DFT results

crystal; case; functional; remark; ¹¹⁵In isotropic hyperfine coupling constant [MHz]; smallest-magnitude principal value of the ¹¹⁵In hyperfine tensor [MHz]; ¹¹⁵In HFCC (intermediate-magnitude principal component) [MHz]; ¹¹⁵In HFCC (largest-magnitude principal component) [MHz]
amorphous In-Ga-Zn oxide (In:Ga:Zn = 4:1:1); "In atom (neighbours O at 2.09, 2.13, 2.15, 2.20 and 2.26 Å; nearest metal Zn at 3.15 Å; 2.28 Å from the defect) at an O vacancy with one H 2.9 Å away (charge 0; as H on metal; the missing O was bonded to 3 In and 1 Zn; the metals nearest to the vacant site are In at 2.1 Å, In at 2.2 Å, Zn at 2.3 Å, In at 2.3 Å and In at 3.6 Å)"; LAK on r²SCAN geometries; "not checked against measurements; a learned potential made the glass; it may ionize in a larger cell; the isotropic part lacks core polarization; this form is never the stable one in HSE06"; 173; 168; 168; 182
amorphous oxide with a metal composition of In:Ga:Zn = 5:1:6; "In atom (neighbours O at 2.04, 2.08, 2.12, 2.25 and 2.25 Å; nearest metal Zn at 3.03 Å; 4.82 Å from the defect) at an O vacancy holding one H (charge 0; as H on metal; the missing O was bonded to 2 In and 2 Zn; nearest metals In at 1.6 Å, In at 2.1 Å, Zn at 2.3 Å, Zn at 3.1 Å and Zn at 3.5 Å)"; HSE06 on r²SCAN geometries; "not checked against measurements; a learned potential made the glass; it may ionize in a larger cell; this method's Ga and In couplings were 30 to 70% too small in two measured radicals; the isotropic part lacks core polarization; this form is never the stable one in HSE06"; 69.2; 67.4; 67.4; 72.8
amorphous oxide with a metal composition of In:Ga:Zn = 1:3:6; "In atom (neighbours O at 2.12, 2.17, 2.19 and 2.52 Å; nearest metal Zn at 3.09 Å; 2.81 Å from the defect) with the most spin in its sphere at an O vacancy holding one H (charge 0; as H on metal; the missing O was bonded to 1 In, 1 Ga and 2 Zn; nearest metals Ga at 1.9 Å, Zn at 2.0 Å, Zn at 2.3 Å, In at 2.8 Å and Ga at 3.6 Å)"; r2SCAN meta-GGA; "not checked against measurements; a learned potential made the glass; it may ionize in a larger cell; this method's Ga and In couplings were 30 to 70% too small in two measured radicals; the isotropic part lacks core polarization; this form is never the stable one in HSE06"; 5857; 5794; 5797; 5979
InGaZnO4 in a low-density amorphous state at 5.24 g/cm³; "In atom (neighbours O at 2.03, 2.03, 2.13, 2.14 and 2.63 Å; nearest metal In at 3.36 Å; 5.6 Å from the defect) at an O vacancy holding one H (charge 0; as H on metal; the missing O was bonded to 2 Ga and 1 Zn; nearest metals Ga at 1.8 Å, Ga at 1.8 Å, In at 3.0 Å, Zn at 3.1 Å and Zn at 4.0 Å)"; HSE06 on r²SCAN geometries; "not checked against measurements; a learned potential made the glass; this method's Ga and In couplings were 30 to 70% too small in two measured radicals; the isotropic part lacks core polarization; this form is never the stable one in HSE06"; 37.1; 35.8; 36.5; 38.9
amorphous oxide with a metal composition of In:Ga:Zn = 1:1:2; "In atom (neighbours O at 2.02, 2.05, 2.12 and 2.15 Å; nearest metal Zn at 3.14 Å; 3.97 Å from the defect) at an O vacancy with one H 2.2 Å away (charge 0; as H on metal; the missing O was bonded to 2 Ga and 1 Zn; the metals nearest to the vacant site are Ga at 1.9 Å, Zn at 2.5 Å, Ga at 2.7 Å, Zn at 3.1 Å and Zn at 3.2 Å)"; HSE06 on r²SCAN geometries; "not checked against measurements; a learned potential made the glass; this method's Ga and In couplings were 30 to 70% too small in two measured radicals; the isotropic part lacks core polarization; this form is never the stable one in HSE06"; 48.3; 46.5; 47.0; 51.3